At the LAK on r²SCAN geometries level, an O atom (bonded to 1 In and 2 Ga at 1.86 to 2.20 Å) (the lower in coupling of 2 such) in amorphous In-Ga oxide (In:Ga = 1:5) (defect-free, quenched sample 8) (remark: such values missed their lab check; a learned potential made the glass) shows a ¹⁷O quadrupolar coupling constant C_Q of 3.20 MHz.